First-principles data

1. free-standing (101) slab of tetragonal (P42/nmc) HfO2 with 6 cation layers, indices referred to a 3.6 × 3.6 × 5.2 Å cell, clean surfaces, 2 Sm substituting for Hf and 1 O vacancy per 45 Å² surface cell, dopants in the second cation layer from the surface: r2SCAN on r2SCAN+rVV10 geometries (remark: the same calculation in r2SCAN+rVV10 missed its lab check; the doped film is only metastable; the doped film is only metastable with the dopants in the middle) segregation energy from the film's middle (negative if favorable) -0.511 eV per Sm